DFT (r2SCAN) run on diffusion of boron in bulk copper (remark: this method missed its lab check) finished: energy of the substitutional B above the most stable state of B there = 0.14 eV, energy of the interstitial B above the most stable state of B there = 0.00 eV
DFT-PBEsol run on B diffusion along the symmetric tilt grain boundary of hcp Ru with boundary plane (20-21) and tilt axis [1-210] (remark: the same calculation in r2SCAN missed its lab check) finished: energy of the substitutional B above the most stable state of B there = 0.93 eV, energy of the interstitial B above the most stable state of B there = 0.00 eV